Pr₂Rh₃Ge (space group R-3m) / r2SCAN / states at the Fermi level per eV per atom of its element (Pr 5d): 0.47 / states at the Fermi level per eV per atom of its element (Rh 4d): 0.40 / states at the Fermi level per eV per atom of its element (Ge 4s): 0.046 / states at the Fermi level per eV per atom of its element (Ge 4p): 0.39
ZrCuGaGe (space group P4/nmm) / r2SCAN / elastic constant (C11): 210 GPa / elastic constant (C12): 92.3 GPa / elastic constant (C13): 77.6 GPa / elastic constant (C33): 160 GPa / elastic constant (C44): 73.0 GPa / elastic constant (C66): 104 GPa
lithium boron nitride (space group P2₁/c) / r2SCAN / elastic constant (C11): 148 GPa / elastic constant (C12): 58.8 GPa / elastic constant (C13): 31.6 GPa / elastic constant (C22): 82.6 GPa / elastic constant (C23): 38.1 GPa / elastic constant (C33): 118 GPa
GaCrVO₆ (space group P4₂nm) / r2SCAN+U / mean Bader basin volume (Ga): 6.8 Å³ / mean Bader basin volume (Cr): 6.8 Å³ / mean Bader basin volume (V): 6.2 Å³ / mean Bader basin volume (O): 11.2 Å³
Rb₃KFe₂O₈ (space group P-3m1) / r2SCAN+U / hole mass (in the ab plane): 11 m_e / hole mass (along c): 40 m_e
CaCo₂Si₂N (space group I4/mmm) / r2SCAN / mean interband ε2 from 800 to 2500 nm: 12
NaSr₂DyF₈ (space group I-4m2) / r2SCAN shifted to the HSE06 gap / refractive index at 589 nm (across c): 1.47 / refractive index at 589 nm (along c): 1.46
C₉H₁₁N₃O₂ (space group Cc) / r2SCAN+rVV10 / calculated least direct gap: 2.98 eV
magnesium oxide (space group P4₂/mnm) / r2SCAN / quadrupole coupling size (O): 0.421 MHz / highest NQR line (O): 0.118 MHz
CaBiRh₂O₆ (space group R3) / r2SCAN / plasma frequency: 0.95 eV / rms Fermi velocity: 0.90 ×10⁵ m/s / resistivity times mean free path: 56.1 ×10⁻¹⁶ Ω m² / lowest plasma frequency: 0.74 eV / highest plasma frequency: 1.03 eV / resistivity times mean free path along best axis: 46.6 ×10⁻¹⁶ Ω m²
hafnium oxide (space group Pbcn) / HSE06 / calculated least direct gap: 5.94 eV / calculated band gap with spin-orbit coupling: 5.91 eV / calculated least direct gap with spin-orbit coupling: 5.93 eV; vs observed: HfO2 (amorphous): band gap 5.7 eV (electron energy loss spectroscopy); HfO2 (phase not stated): smallest direct gap 5.9 eV
Mg14ZrNi (space group P-6m2) / r2SCAN / volume: 21.2 Å³/atom